First-principles data

Crystal; Symmetry; System; Theory; Remark; Smallest eigenvalue of the HSE06 hole effective mass tensor [mₑ]; HSE06 hole effective mass along the heaviest direction [mₑ]; Assured DOS mass md* for holes from HSE06 [mₑ]; p-type Fermi surface complexity factor calculated with the HSE06 hybrid functional; Assured hole Fermi surface complexity factor (HSE06); min[E_VB1(k) − E_VB2(k)] for the top two valence bands near the VBM (HSE06) [eV]
NdFeO3; Pnma; carriers: holes; HSE06; without spin-orbit coupling; 1.17; 1.87; 1.81; 1.5; 1.5; 0.00
CuCd₂GaTe₄; No. 82; carriers: holes; HSE06; -; 0.45; 0.47; 0.69; 1.8; 1.8; 0.00